Relaxed structures from a DFT study of Al(CH3)I2 adsorbed on Al/Cu-terminated η2-CuAl(001) (axes b < c < a)

They can include metastable forms and reference structures, such as a clean host or a free molecule. Learned potentials proposed many of the starting structures, and made any amorphous part.

A slab (Al61CCu55H3I2), relaxed in rev-vdW-DF2 with the first 80 atoms held:
122
Lattice="11.861 0 0 -5.7262 10.3872 0 0 0 30" pbc="T T F"
Al 3.222 1.439 6
Cu 5.719 1.651 6.026
Al -0.295 3.516 6
Cu 2.202 3.728 6.026
Al 8.048 5.594 6
Cu -1.315 5.806 6.026
Al 4.531 7.671 6
Cu 7.028 7.883 6.026
Al 1.013 9.749 6
Cu 3.511 9.961 6.026
Al 8.217 1.863 6.053
Al 4.699 3.94 6.053
Al 1.182 6.018 6.053
Al -2.335 8.095 6.053
Al 6.008 10.173 6.053
Cu 1.074 1.818 7.314
Cu 9.417 3.895 7.314
Cu 5.9 5.973 7.314
Cu 2.382 8.05 7.314
Cu -1.135 10.128 7.314
Cu 10.333 1.429 7.399
Cu 6.815 3.507 7.399
Cu 3.298 5.584 7.399
Cu -0.219 7.662 7.399
Cu -3.737 9.739 7.399
Al 5.745 1.694 8.638
Al 2.228 3.772 8.638
Al -1.29 5.849 8.638
Al 7.054 7.926 8.638
Al 3.536 10.004 8.638
Al 2.954 0.985 8.86
Al -0.563 3.063 8.86
Al 7.78 5.14 8.86
Al 4.263 7.217 8.86
Al 0.745 9.295 8.86
Al 0.163 0.276 9.083
Al 8.507 2.353 9.083
Al 4.989 4.431 9.083
Al 1.472 6.508 9.083
Al -2.046 8.586 9.083
Cu 7.436 0.541 10.321
Cu 3.919 2.618 10.321
Cu 0.401 4.696 10.321
Cu -3.116 6.773 10.321
Cu 5.227 8.851 10.321
Cu 4.834 0.152 10.406
Cu 1.317 2.229 10.406
Cu -2.201 4.307 10.406
Cu 6.143 6.384 10.406
Cu 2.625 8.462 10.406
Al 9.552 0.107 11.668
Cu 0.189 0.319 11.694
Al 2.686 0.531 11.72
Al 6.035 2.185 11.668
Cu 8.532 2.397 11.694
Al -0.832 2.608 11.72
Al 2.517 4.262 11.668
Cu 5.015 4.474 11.694
Al 7.512 4.686 11.72
Al -1 6.34 11.668
Cu 1.497 6.551 11.694
Al 3.995 6.763 11.72
Al -4.518 8.417 11.668
Cu -2.02 8.629 11.694
Al 0.477 8.841 11.72
Cu 7.404 0.486 12.982
Cu 3.886 2.564 12.982
Cu 0.369 4.641 12.982
Cu -3.148 6.718 12.982
Cu 5.195 8.796 12.982
Cu 4.802 0.097 13.067
Cu 1.284 2.175 13.067
Cu -2.233 4.252 13.067
Cu 6.111 6.33 13.067
Cu 2.593 8.407 13.067
Al 0.214 0.362 14.305
Al 8.557 2.44 14.305
Al 5.04 4.517 14.305
Al 1.523 6.595 14.305
Al -1.995 8.672 14.305
Al 5.789 1.764 14.53
Al 2.274 3.825 14.541
Al -1.265 5.916 14.541
Al 7.094 7.999 14.53
Al 3.577 10.072 14.537
Al 3 1.015 14.735
Al 7.785 5.195 14.735
Al -0.533 3.113 14.773
Al 4.291 7.272 14.758
Al 0.78 9.346 14.758
Cu 10.257 1.3 16.051
Cu 6.744 3.366 16.073
Cu 0.655 5.126 16.129
Cu 3.211 5.448 16.069
Cu -0.296 7.519 16.069
Cu -3.825 9.608 16.073
Cu 7.704 0.992 16.197
Cu 4.167 3.071 16.177
Cu -2.839 7.209 16.177
Cu 5.493 9.303 16.197
Al 0.599 1.043 17.131
Al 8.969 3.104 17.132
Al 5.427 5.156 17.109
Al 1.889 7.214 17.144
Al -1.621 9.319 17.109
Cu 3.038 1.163 17.225
Cu 7.896 5.299 17.226
Al 5.509 1.323 17.305
Cu -0.458 3.241 17.295
Cu 4.36 7.377 17.259
Al 6.843 7.54 17.305
Cu 0.838 9.457 17.259
Al 3.31 9.62 17.317
Al 2.035 3.461 17.481
Al -1.468 5.53 17.482
Al -0.268 3.559 19.642
I 2.416 4.053 20.134
I -1.132 6.148 20.134
H -0.478 1.456 21.091
H 9.849 2.364 21.089
C -0.916 2.466 21.14
H -0.655 2.909 22.113

A slab (Al61CCu55H3I2), relaxed in rev-vdW-DF2 with the first 80 atoms held:
122
Lattice="11.861 0 0 -5.7262 10.3872 0 0 0 30" pbc="T T F"
Al 3.222 1.439 6
Cu 5.719 1.651 6.026
Al -0.295 3.516 6
Cu 2.202 3.728 6.026
Al 8.048 5.594 6
Cu -1.315 5.806 6.026
Al 4.531 7.671 6
Cu 7.028 7.883 6.026
Al 1.013 9.749 6
Cu 3.511 9.961 6.026
Al 8.217 1.863 6.053
Al 4.699 3.94 6.053
Al 1.182 6.018 6.053
Al -2.335 8.095 6.053
Al 6.008 10.173 6.053
Cu 1.074 1.818 7.314
Cu 9.417 3.895 7.314
Cu 5.9 5.973 7.314
Cu 2.382 8.05 7.314
Cu -1.135 10.128 7.314
Cu 10.333 1.429 7.399
Cu 6.815 3.507 7.399
Cu 3.298 5.584 7.399
Cu -0.219 7.662 7.399
Cu -3.737 9.739 7.399
Al 5.745 1.694 8.638
Al 2.228 3.772 8.638
Al -1.29 5.849 8.638
Al 7.054 7.926 8.638
Al 3.536 10.004 8.638
Al 2.954 0.985 8.86
Al -0.563 3.063 8.86
Al 7.78 5.14 8.86
Al 4.263 7.217 8.86
Al 0.745 9.295 8.86
Al 0.163 0.276 9.083
Al 8.507 2.353 9.083
Al 4.989 4.431 9.083
Al 1.472 6.508 9.083
Al -2.046 8.586 9.083
Cu 7.436 0.541 10.321
Cu 3.919 2.618 10.321
Cu 0.401 4.696 10.321
Cu -3.116 6.773 10.321
Cu 5.227 8.851 10.321
Cu 4.834 0.152 10.406
Cu 1.317 2.229 10.406
Cu -2.201 4.307 10.406
Cu 6.143 6.384 10.406
Cu 2.625 8.462 10.406
Al 9.552 0.107 11.668
Cu 0.189 0.319 11.694
Al 2.686 0.531 11.72
Al 6.035 2.185 11.668
Cu 8.532 2.397 11.694
Al -0.832 2.608 11.72
Al 2.517 4.262 11.668
Cu 5.015 4.474 11.694
Al 7.512 4.686 11.72
Al -1 6.34 11.668
Cu 1.497 6.551 11.694
Al 3.995 6.763 11.72
Al -4.518 8.417 11.668
Cu -2.02 8.629 11.694
Al 0.477 8.841 11.72
Cu 7.404 0.486 12.982
Cu 3.886 2.564 12.982
Cu 0.369 4.641 12.982
Cu -3.148 6.718 12.982
Cu 5.195 8.796 12.982
Cu 4.802 0.097 13.067
Cu 1.284 2.175 13.067
Cu -2.233 4.252 13.067
Cu 6.111 6.33 13.067
Cu 2.593 8.407 13.067
Al 0.214 0.362 14.305
Al 8.557 2.44 14.305
Al 5.04 4.517 14.305
Al 1.523 6.595 14.305
Al -1.995 8.672 14.305
Al 5.788 1.762 14.529
Al 2.272 3.838 14.533
Al -1.248 5.922 14.531
Al 7.121 8 14.503
Al 3.549 10.063 14.548
Al 0.746 9.342 14.727
Al 2.981 1.038 14.763
Al -0.534 3.114 14.754
Al 7.81 5.196 14.757
Al 4.313 7.252 14.767
Cu 10.256 1.283 16.065
Cu 6.729 3.371 16.071
Cu 3.192 5.465 16.056
Cu -0.266 7.501 16.082
Cu 5.46 9.281 16.108
Cu -3.822 9.594 16.085
Cu 7.717 0.972 16.181
Cu 4.178 3.058 16.188
Cu 0.664 5.127 16.16
Cu -2.85 7.212 16.187
Al 0.58 0.979 17.144
Al 8.933 3.076 17.114
Al 5.388 5.153 17.131
Al -1.592 9.294 17.103
Cu 0.88 9.425 17.206
Cu 3.054 1.133 17.265
Al 5.539 1.287 17.296
Cu -0.467 3.214 17.258
Al 2.005 3.395 17.325
Cu 7.86 5.304 17.257
Al -1.512 5.463 17.313
Cu 4.354 7.375 17.275
Al 6.807 7.549 17.286
Al 1.871 7.148 17.418
Al 3.338 9.638 17.474
Al 4.164 7.485 19.639
I 1.607 6.54 20.107
I 3.864 10.2 20.124
H 5.362 5.697 21.034
C 5.271 6.792 21.107
H 6.285 7.22 21.058
H 4.839 7.038 22.088

A slab (Al61CCu55H3I2), relaxed in rev-vdW-DF2 with the first 80 atoms held:
122
Lattice="11.861 0 0 -5.7262 10.3872 0 0 0 30" pbc="T T F"
Al 3.222 1.439 6
Cu 5.719 1.651 6.026
Al -0.295 3.516 6
Cu 2.202 3.728 6.026
Al 8.048 5.594 6
Cu -1.315 5.806 6.026
Al 4.531 7.671 6
Cu 7.028 7.883 6.026
Al 1.013 9.749 6
Cu 3.511 9.961 6.026
Al 8.217 1.863 6.053
Al 4.699 3.94 6.053
Al 1.182 6.018 6.053
Al -2.335 8.095 6.053
Al 6.008 10.173 6.053
Cu 1.074 1.818 7.314
Cu 9.417 3.895 7.314
Cu 5.9 5.973 7.314
Cu 2.382 8.05 7.314
Cu -1.135 10.128 7.314
Cu 10.333 1.429 7.399
Cu 6.815 3.507 7.399
Cu 3.298 5.584 7.399
Cu -0.219 7.662 7.399
Cu -3.737 9.739 7.399
Al 5.745 1.694 8.638
Al 2.228 3.772 8.638
Al -1.29 5.849 8.638
Al 7.054 7.926 8.638
Al 3.536 10.004 8.638
Al 2.954 0.985 8.86
Al -0.563 3.063 8.86
Al 7.78 5.14 8.86
Al 4.263 7.217 8.86
Al 0.745 9.295 8.86
Al 0.163 0.276 9.083
Al 8.507 2.353 9.083
Al 4.989 4.431 9.083
Al 1.472 6.508 9.083
Al -2.046 8.586 9.083
Cu 7.436 0.541 10.321
Cu 3.919 2.618 10.321
Cu 0.401 4.696 10.321
Cu -3.116 6.773 10.321
Cu 5.227 8.851 10.321
Cu 4.834 0.152 10.406
Cu 1.317 2.229 10.406
Cu -2.201 4.307 10.406
Cu 6.143 6.384 10.406
Cu 2.625 8.462 10.406
Al 9.552 0.107 11.668
Cu 0.189 0.319 11.694
Al 2.686 0.531 11.72
Al 6.035 2.185 11.668
Cu 8.532 2.397 11.694
Al -0.832 2.608 11.72
Al 2.517 4.262 11.668
Cu 5.015 4.474 11.694
Al 7.512 4.686 11.72
Al -1 6.34 11.668
Cu 1.497 6.551 11.694
Al 3.995 6.763 11.72
Al -4.518 8.417 11.668
Cu -2.02 8.629 11.694
Al 0.477 8.841 11.72
Cu 7.404 0.486 12.982
Cu 3.886 2.564 12.982
Cu 0.369 4.641 12.982
Cu -3.148 6.718 12.982
Cu 5.195 8.796 12.982
Cu 4.802 0.097 13.067
Cu 1.284 2.175 13.067
Cu -2.233 4.252 13.067
Cu 6.111 6.33 13.067
Cu 2.593 8.407 13.067
Al 0.214 0.362 14.305
Al 8.557 2.44 14.305
Al 5.04 4.517 14.305
Al 1.523 6.595 14.305
Al -1.995 8.672 14.305
Al 5.783 1.761 14.534
Al 2.294 3.843 14.506
Al -1.279 5.916 14.546
Al 7.104 8 14.539
Al 3.574 10.067 14.534
Al 2.978 1.035 14.748
Al -0.523 3.091 14.739
Al 7.791 5.203 14.745
Al 4.293 7.269 14.763
Al 0.776 9.348 14.761
Cu 10.284 1.267 16.048
Cu 6.741 3.37 16.07
Cu 0.634 5.128 16.106
Cu 3.209 5.441 16.086
Cu -0.298 7.52 16.073
Cu -3.843 9.624 16.092
Cu 7.71 0.989 16.195
Cu 4.178 3.066 16.188
Cu -2.83 7.219 16.21
Cu 5.491 9.288 16.177
Al 8.973 3.115 17.069
Al 5.438 5.163 17.108
Al 1.889 7.216 17.145
Al -1.628 9.312 17.118
Cu 3.031 1.149 17.241
Cu -0.473 3.216 17.218
Cu 7.91 5.308 17.241
Al 5.511 1.309 17.309
Al 1.951 3.35 17.259
Cu 4.358 7.373 17.267
Al 6.846 7.554 17.328
Cu 0.843 9.455 17.263
Al 3.323 9.627 17.327
Al 0.53 0.924 17.426
Al -1.442 5.534 17.508
Al -1.156 2.988 19.476
I 0.266 0.703 20.194
H 8.578 1.686 20.184
I -0.705 5.687 20.193
H 8.291 3.451 20.307
C 9.029 2.65 20.469
H 9.253 2.61 21.548

A slab (Al61CCu55H3I2), relaxed in rev-vdW-DF2 with the first 80 atoms held:
122
Lattice="11.861 0 0 -5.7262 10.3872 0 0 0 30" pbc="T T F"
Al 3.222 1.439 6
Cu 5.719 1.651 6.026
Al -0.295 3.516 6
Cu 2.202 3.728 6.026
Al 8.048 5.594 6
Cu -1.315 5.806 6.026
Al 4.531 7.671 6
Cu 7.028 7.883 6.026
Al 1.013 9.749 6
Cu 3.511 9.961 6.026
Al 8.217 1.863 6.053
Al 4.699 3.94 6.053
Al 1.182 6.018 6.053
Al -2.335 8.095 6.053
Al 6.008 10.173 6.053
Cu 1.074 1.818 7.314
Cu 9.417 3.895 7.314
Cu 5.9 5.973 7.314
Cu 2.382 8.05 7.314
Cu -1.135 10.128 7.314
Cu 10.333 1.429 7.399
Cu 6.815 3.507 7.399
Cu 3.298 5.584 7.399
Cu -0.219 7.662 7.399
Cu -3.737 9.739 7.399
Al 5.745 1.694 8.638
Al 2.228 3.772 8.638
Al -1.29 5.849 8.638
Al 7.054 7.926 8.638
Al 3.536 10.004 8.638
Al 2.954 0.985 8.86
Al -0.563 3.063 8.86
Al 7.78 5.14 8.86
Al 4.263 7.217 8.86
Al 0.745 9.295 8.86
Al 0.163 0.276 9.083
Al 8.507 2.353 9.083
Al 4.989 4.431 9.083
Al 1.472 6.508 9.083
Al -2.046 8.586 9.083
Cu 7.436 0.541 10.321
Cu 3.919 2.618 10.321
Cu 0.401 4.696 10.321
Cu -3.116 6.773 10.321
Cu 5.227 8.851 10.321
Cu 4.834 0.152 10.406
Cu 1.317 2.229 10.406
Cu -2.201 4.307 10.406
Cu 6.143 6.384 10.406
Cu 2.625 8.462 10.406
Al 9.552 0.107 11.668
Cu 0.189 0.319 11.694
Al 2.686 0.531 11.72
Al 6.035 2.185 11.668
Cu 8.532 2.397 11.694
Al -0.832 2.608 11.72
Al 2.517 4.262 11.668
Cu 5.015 4.474 11.694
Al 7.512 4.686 11.72
Al -1 6.34 11.668
Cu 1.497 6.551 11.694
Al 3.995 6.763 11.72
Al -4.518 8.417 11.668
Cu -2.02 8.629 11.694
Al 0.477 8.841 11.72
Cu 7.404 0.486 12.982
Cu 3.886 2.564 12.982
Cu 0.369 4.641 12.982
Cu -3.148 6.718 12.982
Cu 5.195 8.796 12.982
Cu 4.802 0.097 13.067
Cu 1.284 2.175 13.067
Cu -2.233 4.252 13.067
Cu 6.111 6.33 13.067
Cu 2.593 8.407 13.067
Al 0.214 0.362 14.305
Al 8.557 2.44 14.305
Al 5.04 4.517 14.305
Al 1.523 6.595 14.305
Al -1.995 8.672 14.305
Al 5.79 1.76 14.529
Al -1.254 5.92 14.529
Al 7.09 7.99 14.524
Al 3.574 10.066 14.525
Al 2.247 3.805 14.593
Al 3.003 1.001 14.729
Al -0.574 3.113 14.728
Al 7.807 5.184 14.743
Al 4.285 7.256 14.732
Al 0.771 9.34 14.743
Cu 10.243 1.282 16.061
Cu 4.161 3.045 16.12
Cu 6.708 3.389 16.072
Cu 0.658 5.115 16.121
Cu 3.218 5.451 16.079
Cu -0.271 7.511 16.072
Cu -3.823 9.589 16.062
Cu 7.687 0.977 16.165
Cu -2.856 7.203 16.165
Cu 5.485 9.287 16.169
Al 0.609 1.033 17.097
Al 8.916 3.064 17.114
Al -1.621 9.287 17.115
Cu 3.054 1.13 17.212
Cu -0.485 3.22 17.211
Cu 7.869 5.286 17.235
Cu 4.339 7.348 17.214
Cu 0.83 9.444 17.235
Al 5.515 1.334 17.319
Al -1.494 5.474 17.32
Al 6.785 7.479 17.258
Al 3.274 9.553 17.259
Al 5.339 5.034 17.399
Al 1.83 7.107 17.402
Al 2.044 3.463 17.507
Al 2.406 4.092 19.958
I 5.117 4.473 20.09
I 1.44 6.651 20.092
C 1.894 3.207 21.637
H 2.326 2.195 21.684
H 0.799 3.109 21.696
H 2.237 3.762 22.523

A slab (Al61CCu55H3I2), relaxed in rev-vdW-DF2 with the first 80 atoms held:
122
Lattice="11.861 0 0 -5.7262 10.3872 0 0 0 30" pbc="T T F"
Al 3.222 1.439 6
Cu 5.719 1.651 6.026
Al -0.295 3.516 6
Cu 2.202 3.728 6.026
Al 8.048 5.594 6
Cu -1.315 5.806 6.026
Al 4.531 7.671 6
Cu 7.028 7.883 6.026
Al 1.013 9.749 6
Cu 3.511 9.961 6.026
Al 8.217 1.863 6.053
Al 4.699 3.94 6.053
Al 1.182 6.018 6.053
Al -2.335 8.095 6.053
Al 6.008 10.173 6.053
Cu 1.074 1.818 7.314
Cu 9.417 3.895 7.314
Cu 5.9 5.973 7.314
Cu 2.382 8.05 7.314
Cu -1.135 10.128 7.314
Cu 10.333 1.429 7.399
Cu 6.815 3.507 7.399
Cu 3.298 5.584 7.399
Cu -0.219 7.662 7.399
Cu -3.737 9.739 7.399
Al 5.745 1.694 8.638
Al 2.228 3.772 8.638
Al -1.29 5.849 8.638
Al 7.054 7.926 8.638
Al 3.536 10.004 8.638
Al 2.954 0.985 8.86
Al -0.563 3.063 8.86
Al 7.78 5.14 8.86
Al 4.263 7.217 8.86
Al 0.745 9.295 8.86
Al 0.163 0.276 9.083
Al 8.507 2.353 9.083
Al 4.989 4.431 9.083
Al 1.472 6.508 9.083
Al -2.046 8.586 9.083
Cu 7.436 0.541 10.321
Cu 3.919 2.618 10.321
Cu 0.401 4.696 10.321
Cu -3.116 6.773 10.321
Cu 5.227 8.851 10.321
Cu 4.834 0.152 10.406
Cu 1.317 2.229 10.406
Cu -2.201 4.307 10.406
Cu 6.143 6.384 10.406
Cu 2.625 8.462 10.406
Al 9.552 0.107 11.668
Cu 0.189 0.319 11.694
Al 2.686 0.531 11.72
Al 6.035 2.185 11.668
Cu 8.532 2.397 11.694
Al -0.832 2.608 11.72
Al 2.517 4.262 11.668
Cu 5.015 4.474 11.694
Al 7.512 4.686 11.72
Al -1 6.34 11.668
Cu 1.497 6.551 11.694
Al 3.995 6.763 11.72
Al -4.518 8.417 11.668
Cu -2.02 8.629 11.694
Al 0.477 8.841 11.72
Cu 7.404 0.486 12.982
Cu 3.886 2.564 12.982
Cu 0.369 4.641 12.982
Cu -3.148 6.718 12.982
Cu 5.195 8.796 12.982
Cu 4.802 0.097 13.067
Cu 1.284 2.175 13.067
Cu -2.233 4.252 13.067
Cu 6.111 6.33 13.067
Cu 2.593 8.407 13.067
Al 0.214 0.362 14.305
Al 8.557 2.44 14.305
Al 5.04 4.517 14.305
Al 1.523 6.595 14.305
Al -1.995 8.672 14.305
Al 5.81 1.761 14.503
Al 2.255 3.861 14.503
Al -1.244 5.916 14.528
Al 7.094 7.995 14.528
Al 3.573 10.076 14.528
Al -0.533 3.108 14.746
Al 0.77 9.344 14.746
Al 2.983 1.035 14.779
Al 7.808 5.188 14.758
Al 4.291 7.265 14.758
Cu 10.278 1.271 16.075
Cu 4.163 3.033 16.109
Cu 6.724 3.357 16.079
Cu 3.211 5.432 16.079
Cu -2.87 7.201 16.145
Cu -0.332 7.537 16.075
Cu 5.484 9.273 16.145
Cu -3.819 9.6 16.071
Cu 7.694 0.976 16.181
Cu 0.658 5.132 16.181
Al 8.937 3.057 17.11
Al 5.409 5.142 17.129
Al 1.88 7.225 17.11
Cu -0.466 3.194 17.237
Cu 0.813 9.443 17.237
Cu 3.034 1.12 17.296
Al 5.468 1.248 17.254
Al 1.97 3.313 17.254
Cu 7.868 5.29 17.259
Al -1.519 5.456 17.303
Cu 4.351 7.367 17.259
Al 6.836 7.559 17.326
Al 3.303 9.613 17.302
Al 0.535 0.873 17.409
Al -1.702 9.2 17.409
Al 2.855 0.818 19.647
I 0.164 0.335 20.085
I -1.995 8.616 20.085
H 4.586 1.999 21.121
H 3.05 2.904 21.122
C 3.49 1.894 21.161
H 3.223 1.44 22.127
